Compound & System & Method & Remark & Result \\
\hline
gaseous Ru(NH2)2 & name: diamidoruthenium & r2SCAN-D4//ωB97X-D3(BJ) & not checked against measurements; a structure keeps a stray imaginary mode & anion vertical detachment energy 1.05 eV \\
gaseous H2S2 & name: disulfane & B2GP-PLYP-D3(BJ)//ωB97X-D3(BJ) & not checked against measurements & anion vertical detachment energy 2.21 eV \\
gaseous Mo(NMe2)4 & name: tetrakis(dimethylamido)molybdenum & ωB97M-V//ωB97X-D3(BJ) & not checked against measurements; spin-contaminated; the ion is at best metastable & anion vertical detachment energy 0.52 eV \\
gaseous HfEt(NMe2) & name: (dimethylamido)(ethyl)hafnium & B2GP-PLYP-D3(BJ)//ωB97X-D3(BJ) & not checked against measurements; more diffuse functions might bind the anion more & anion vertical detachment energy 0.17 eV \\
gaseous MoCpF2 & name: (cyclopentadienyl)difluoromolybdenum & r2SCAN-D4//ωB97X-D3(BJ) & not checked against measurements & anion vertical detachment energy 1.33 eV \\
gaseous NBr3 & name: nitrogen tribromide & ωB97M-V//ωB97X-D3(BJ) & not checked against measurements; spin-contaminated & anion vertical detachment energy 3.32 eV \\
gaseous GaMe3(PH3) & name: trimethyl(phosphine)gallium & CCSD(T)//ωB97X-D3(BJ) & not checked against measurements; the ion is at best metastable & anion vertical detachment energy 0.86 eV \\
gaseous SeH(iPr) & name: hydrido(isopropyl)selenium & ωB97M-V//ωB97X-D3(BJ) & not checked against measurements; spin-contaminated; not a one-electron transition, so may not be a spectrum's first strong band; the ion is at best metastable & anion vertical detachment energy (the anion is in loosely held pieces) 2.25 eV \\
gaseous SiEtF3 & name: ethyltrifluorosilane & ωB97M-V//ωB97X-D3(BJ) & not checked against measurements; the ion is at best metastable & anion vertical detachment energy 1.52 eV \\
gaseous IrO(OH) & name: hydroxooxoiridium & ωB97M-V//ωB97X-D3(BJ) & not checked against measurements; spin-contaminated & anion vertical detachment energy 2.35 eV \\
gaseous Hacnac & name: 4-methylamino-3-penten-2-one & PBE0-D3(BJ)//ωB97X-D3(BJ) & not checked against measurements; more diffuse functions might bind the anion more; the ion is at best metastable & anion vertical detachment energy 0.16 eV \\
gaseous FeI2(CO)3 & name: tricarbonyldiiodoiron & PBE0-D3(BJ)//ωB97X-D3(BJ) & not checked against measurements; the double hybrid and the other functionals disagree; probably a little low, as the bonds to iodine come out too short & anion vertical detachment energy 3.63 eV \\
gaseous SeHMe & name: hydrido(methyl)selenium & PBE0-D3(BJ)//ωB97X-D3(BJ) & not checked against measurements; not a one-electron transition, so may not be a spectrum's first strong band; the ion is at best metastable & anion vertical detachment energy (the anion is in loosely held pieces) 2.01 eV \\
gaseous Fe(dmbd)(CO)2 & name: dicarbonyl(2,3-dimethylbutadiene)iron & r2SCAN-D4//ωB97X-D3(BJ) & not checked against measurements & anion vertical detachment energy 2.10 eV \\
gaseous Ni(O)H & name: hydridooxonickel & ωB97M-V//ωB97X-D3(BJ) & not checked against measurements & anion vertical detachment energy 2.77 eV \\
gaseous S2F2 & name: disulfur difluoride & B2GP-PLYP-D3(BJ)//ωB97X-D3(BJ) & not checked against measurements & anion vertical detachment energy 3.13 eV \\